DFT results

| Crystal | Symmetry | Method | Occupied Am 5f band center relative to the Fermi level [eV] | S 3p electron count per atom (filled states) | Occupied S 3p band center relative to the Fermi level [eV] |
|---|---|---|---|---|---|
| monoclinic Ba₂Ag₅AmS₆ | C2/m | r²SCAN | -1.06 | 5.0 | -2.84 |